Calculated properties

Calculations on a Ga atom (with a share of the trapped electrons; neighbours O at 1.94, 1.95 and 1.97 Å; nearest metal Zn at 2.44 Å; 1.47 Å from the defect) at an O vacancy holding one H (charge -1; as H on metal; the missing O was bonded to 3 In and 1 Ga; nearest metals Ga at 1.5 Å, Zn at 1.9 Å, Ga at 2.2 Å, Zn at 3.2 Å and Ga at 3.3 Å) in amorphous form of InGaZnO4 with LAK on r²SCAN geometries (remark: such values missed their lab check; a learned potential made the glass; metals trap two of the electrons, and in HSE06 such forms are almost never as stable as charge +1; the sign means little, as η is near 1) yield a quadrupole coupling C_Q of ⁷¹Ga of 16.2 MHz and a field-gradient asymmetry η of 0.95.